First-principles data

compound & case & theory & remark & quadrupole coupling C_Q of ¹⁷O [MHz] \\
\hline
non-crystalline InGaZnO$_4$ formed by cooling at 270 kelvin per picosecond & O atom (bonded to 1 In, 1 Ga and 1 Zn; 3.27 Å from the defect) at an O vacancy (charge 0; the missing O was bonded to 2 In and 1 Ga; nearest metals Ga at 1.7 Å, In at 2.0 Å, In at 2.5 Å, Zn at 2.9 Å and In at 3.0 Å) & HSE06 on r2SCAN geometries & such values missed their lab check; a learned potential made the glass & 6.71 \\